Computed values

Formula, Case, Functional, Remark, Activation energy Ea referenced to the adsorbed state [eV], Transition-state energy relative to the separated reactants [eV]
amorphous SiO2 surface bearing 4.1 OH groups per nm², "reaction OH* + toluidine → C7H8N* + H2O (toluidine = p-toluidine), supercell area of 1.45 nm²", ωB97M-V//r2SCAN+rVV10, r2SCAN+rVV10 missed its lab check on barriers; one patch of a glass that a learned potential made; the slab has a lower form, 1.82, 0.64